DFT results

* InGaZnO4 (space group P2/m), pair made of a N-on-O substitution and an Al-on-Zn substitution, Ga and Zn ordered in rows, charge 0, on the O site with 2 Ga at 1.89 to 1.90 Å and 2 Zn at 1.99 to 2.34 Å, atom: N with 2 Ga at 1.89 Å, 1 Zn at 1.95 Å and 1 Al at 1.99 Å, part of the defect: PBEsol ΔSCF on r²SCAN geometries (remark: such values missed their lab check) N 1s core-level binding energy shift relative to substitutional N on the O site in charge state -1 0.70 eV
* (111)-oriented Si surface capped with H atoms, reaction SnCl4(g) + H* → SnCl3* + HCl(g) (exchange with a surface group; the two bonds swap partners) at a surface Si atom, slab area 1.15 nm² per cell: HSE06-D3(BJ)//r²SCAN+rVV10 (remark: not checked against measurements; other bonds change too) intrinsic activation energy (adsorbed state to transition state) 1.73 eV, E(TS) − E(separated reactants) 1.24 eV, reverse barrier from the adsorbed products 2.06 eV, overall barrier height including desorption, max(Ej − Ei) over all states i and later states j 1.74 eV
* amorphous Al2O3 surface with OH at an areal density of 7.2 nm⁻², surface O atom (bonded to 3 Al, and to Hf of the adsorbate; 1.8 Å below the adsorbate-free surface's top heavy atom) beside intact adsorbed HfCl4, areal coverage of 0.90 per square nanometer: PBEsol ΔSCF on r²SCAN+rVV10 geometries (remark: its lab check passed, but had no case like this; one small patch, and a learned potential made the glass; the surface is metastable, as it has a lower form; a bond of the surface opens) O 1s BE (vs. E_vac of the adsorbate-free surface, one-point calibration to experiment) 536.04 eV, oxygen 1s core-electron binding energy shift (ΔCEBE) from the same level in the substrate 0.00 eV
* bare Cu(111) surface, tetrakis(dimethylamido)hafnium adsorbed on a full inhibitor layer of (dimethylamino)dimethyl(octyl)silane (bound by SiMe2(nOct)(NMe2) → SiC12H28N* + ½ H2; 1.3 per nm²), simulation cell cross-section 1.48 nm²: transition-state theory on r²SCAN+rVV10 (remark: not checked against measurements; with estimated vibrations) Arrhenius activation energy for molecular desorption (250 °C) 0.64 eV, base-10 logarithm of the Arrhenius A factor for non-dissociative desorption in s⁻¹ at 250 °C 19.1, log10 k_des (k_des in s⁻¹) for desorption of the intact molecule at 150 °C 11.4, log10 k_des (k_des in s⁻¹) for desorption of the intact molecule at 250 °C 12.9
* vacuum-separated HfO2 (001) slab containing 2 cation planes and constructed from the non-centrosymmetric orthorhombic structure (space group Pca2_1), polar axis ∥ c, 2 (O → 2 F)/26 Å² on each face, +/− faces defined by as-cut P: r²SCAN+rVV10 (remark: not checked against measurements; the film left that phase as it relaxed, and what it became depends on the search) (d_1,2 − d_bulk)/d_bulk for cation planes numbered from the +P face 11.3 %
* a Ga dangling bond (backed by two As and one O) near the interface of Al2O3 on Ga-terminated GaAs(001), 0.5 Å into the GaAs from interface 2, the lower cation-terminated (001) face of GaAs against Al2O3, total charge 0, reaction: Ga• + H2 → Ga-H + H: HSE06 hybrid DFT (remark: one path at one site in one model; the released atom ends up bonded, not free; not checked against measurements) forward reaction barrier 0.63 eV, barrier height for the reverse reaction 0.56 eV, EFS − EIS 0.07 eV
* AlH(Me-amd)(ads) on Rh(111), Me-amd: N,N'-dimethylacetamidinate: rev-vdW-DF2 shortest Al–Rh bond length between adsorbate and surface 2.43 Å, shortest H–Rh bond length between adsorbate and surface 1.62 Å, intra-adsorbate Al–N bond length 1.93 Å, longest C-N bond length in the adsorbate 1.45 Å, intra-adsorbate Al–C bond length 2.34 Å, intramolecular C–C bond length of the adsorbed species 1.49 Å
* a-SiO2 with 4.1 surface OH sites per nm², band of the O-H stretch of hydrogen-bonded OH bonded to Si (one mode per cell) at the reacting site before the step O-H* + O-HfCl3* → (O)2HfCl2* + HCl (earlier: HfCl4 binds at O-H and loses Cl as HCl), supercell cross-section 1.5 nm²: DFT (PBEsol) (remark: one small patch, and a learned potential made the glass) avg. bond length (stretching bonds) 0.992 Å
* vacuum-separated Hf0.5Zr0.5O2 (010) slab containing 7 cation planes and constructed from the non-centrosymmetric orthorhombic structure (space group Pca2_1), adsorbate-free, polar along c, Hf and Zr ordered in alternate layers: r²SCAN+rVV10 (remark: not checked against measurements) average bond length in cation layer 1 from the surface with the higher vacuum level 2.063 Å, average bond length in cation layer 2 from the surface with the higher vacuum level 2.127 Å, average bond length in cation layer 3 from the surface with the higher vacuum level 2.121 Å, average bond length in cation layer 4 from the surface with the higher vacuum level 2.138 Å, average bond length in cation layer 5 from the surface with the higher vacuum level 2.144 Å, average bond length in cation layer 6 from the surface with the higher vacuum level 2.139 Å
* gas-phase reaction GaMe2(iBu) → GaHMe2 + Me2C=CH2: r²SCAN-D4//PBE0-D3(BJ) (remark: the same calculation in ωB97M-V missed its lab check) ΔH‡ (298 K), one step 106.9 kJ mol⁻¹
* reaction Ru(EtCp)* + H* → Ru* + EtCpH* on Ru(0001), EtCpH: 1-ethylcyclopentadiene: harmonic transition-state theory on optB88-vdW//rev-vdW-DF2 (remark: the same calculation in rev-vdW-DF2 missed its lab check on barriers; the saddle has no imaginary mode on a rigid slab; the saddle is only one stage's, and another may be higher; DFT didn't follow the whole path) log10 of the site-normalized forward rate constant in s⁻¹ at unit coverages, 200 °C -6.4, log10 of the site-normalized forward rate constant in s⁻¹ at unit coverages, 300 °C -3.3, log10 of the site-normalized forward rate constant in s⁻¹ at unit coverages, 400 °C -1.2, log₁₀(k_−1/s⁻¹), reverse step, per site with θ = 1 for each reacting adsorbate, T = 300 °C 5.3
* bare W(110), reaction SiH(NMe2)3 → Si(NMe2)3* + H* (SiH(NMe2)3 = tris(dimethylamino)silane) at a full inhibitor layer of butanethiol (bound by BuSH → C4H9* + S* + ½ H2; 2.7 per nm²), 1.48 nm² cell, gas at 10 Pa: transition-state theory on r²SCAN+rVV10 (remark: not checked against measurements; with estimated vibrations) Arrhenius activation energy at 250 °C, relative to the adsorbed state 1.72 eV, log10 of the prefactor of the reaction from the adsorbed state in s⁻¹ at 250 °C 10.3, base-10 logarithm of the unimolecular rate constant from the adsorbed state in s⁻¹ at 250 °C -6.2, log10 of the backward rate constant (s⁻¹) at 250 °C -2.4, log10 of the reactive uptake coefficient at 250 °C -17.3
* the reaction HCOOH* → COOH* + H* on Mo(110) precovered with 10.7 O per nm², 1.12 nm² cell: optB88-vdW//rev-vdW-DF2 (remark: not checked against measurements; the layer rearranges into a lower form than its reference; the layer has a lower arrangement that the search missed) reaction energy for separately adsorbed reactants and products -0.52 eV
* Si0.5Ge0.5(100)-(2×1), with one H on each dimer atom, etch step (*Si)Si(OH)3 + H2O(g) + H2O(g) → *SiH + H2O(g) + Si(OH)4(g) (H2O breaking the last Si-Si back bond, with a second H2O as the proton's relay; once the site has reacted with 2 H2O), at the Si that starts bonded to O at 1.63, O at 1.64, O at 1.65 and Si at 2.36 Å, whose 2.36 Å bond breaks, 1.22 nm² cell: RPBE//r²SCAN+rVV10 (remark: r2SCAN+rVV10 missed its lab check on barriers; one random arrangement of the alloy) barrier height ΔE‡ above the adsorbed pre-reaction complex 1.03 eV, ΔE‡ measured from the separated reactants 0.63 eV
* GaN(0001), with OH on three in four of the top Ga atoms and H2O on the rest, reaction OH* + BuSH → SBu* + H2O (BuSH = butanethiol), 1.05 nm² cell: ωB97M-V//r²SCAN+rVV10 (remark: r2SCAN+rVV10 missed its lab check on barriers; a lower path may exist; other bonds change too; the polar slab has an unscreened field; the slab has a lower form) barrier height measured from the adsorbed state 1.34 eV, transition-state energy referenced to the reactants at infinite separation 0.73 eV
* bare Ir(111), reaction Ru(tmm)(CO)3 → C7H5O3Ru* + H* (by C-H scission; Ru(tmm)(CO)3 = tricarbonyl(trimethylenemethane)ruthenium), 1.02 nm² cell: optB88-vdW//r²SCAN+rVV10 (remark: r2SCAN+rVV10 missed its lab check on barriers) transition-state energy referenced to the reactants at infinite separation -2.09 eV
* MoSi2 (space group I4/mmm), interstitial Al (Al_i) diffusion: RPBE on r²SCAN geometries (remark: not checked against measurements; may not be converged with the cell's size) transition-state solution energy of Al, highest saddle, vs. elemental bulk Al 5.75 eV
* aqueous [In(C3H6NO2)(H2O)4]²⁺, octahedral, singlet, ligand bound by 1 amine N and 1 carboxyl O; ligand, in any protonation state: L-alaninate: B3LYP-D4/C-PCM with no outer waters largest harmonic wavenumber 3797 1/cm
* periclase (MgO), pair made of the H interstitial and a vacant Mg site, charge +1, spin 1, about Cs symmetry, nucleus: Mg with 6 O at 2.00 to 2.23 Å, 4.81 Å from the atom with the most spin: PBEsol on HSE06 geometries (remark: HSE06, which gave the structure, may spread the hole too far) CQ(²⁵Mg) 1.71 MHz, spin density integrated over the atom's Voronoi cell 0.004 electrons
* clean (-111)-oriented monoclinic ZrO2 surface, surface Zr atom (bonded to 6 O, and to N of the adsorbate; 0.8 Å below the adsorbate-free surface's top heavy atom) beside intact adsorbed SiMe2(NMe2)2, areal coverage of 0.75 per square nanometer: r²SCAN on r²SCAN+rVV10 geometries initial-state Bader charge of Zr (no core hole) 2.64 e, QTAIM charge of Zr in the presence of the core hole, including the hole's charge 2.68 e
* a-Ta2O5 slab with 4.7 surface OH per nm², reaction O-H* + Mo(NtBu)2(NMe2)2 → O-Mo(NtBu)(NHtBu)(NMe2)2* (Mo(NtBu)2(NMe2)2 = bis(tert-butylimido)bis(dimethylamido)molybdenum), 1.27 nm² surface unit cell, gas-phase pressure of 10 Pa: transition-state theory on optB88-vdW//r²SCAN+rVV10 (remark: r2SCAN+rVV10 missed its lab check on sticking probabilities; a lower, reacted state exists; crowded by its periodic images; one patch of a glass that a learned potential made; the slab has a lower form; with estimated vibrations) base-10 logarithm of the unimolecular rate constant from the adsorbed state in s⁻¹ at 250 °C 6.7
* the aqueous cleavage of the Si-H bond of Si(GeH3)(OH)2-H (a cluster model of SiGe) by OH⁻, 3 further explicit waters, etchant at 1 mol/L, associative path: ωB97M-V/C-PCM//B3LYP-D4 (remark: this method missed its lab check; the change with temperature is unreliable) log10 of the Eyring rate constant per bond (s⁻¹) at 80 °C and 1 M etchant 6.6
* amorphous SiBCN containing 8 atomic percent hydrogen (modeled as Si28B24N54C8H10), reaction Si-N + NH3 → Si-NH2 + H-N of one molecule with one Si-N bond, one scissile bond of 1.84 Å chosen for a low-energy transition state and product, 4 N around the attacked Si, 3 Si around the leaving N at 108° and 129° to the scissile bond: r²SCAN+rVV10 (remark: this method missed its lab check on reaction energies; the glass is a bond-switching model; this glass's gap and easiest reactions may be those of defects) reaction energy relative to the gas-phase molecule and the pristine glass (negative = exothermic) -1.71 eV
* O_i in a-In-Ga-Zn-O (In:Ga:Zn = 4:1:1), at a site where it relaxes in charge state 0 to a peroxide ion, with O–In bonds of 2.10 and 2.37 Å on one O and 2.23 and 2.28 Å on the other: HSE06 hybrid DFT (remark: a learned potential made the glass; not checked against measurements, and a related check on crystals missed; a single hole may be bound too weakly; one site in one model; a lower form of another sort isn't counted) correlation energy U -1.11 eV